Simulation summary

Pt2Cu3Ag3 in Fmmm; HSE12 (remark: doubtful: the cell and its end members may not have kept one structure); energy of mixing from PtCu3 and PtAg3 in the Pm-3m structure: 60.06 meV/atom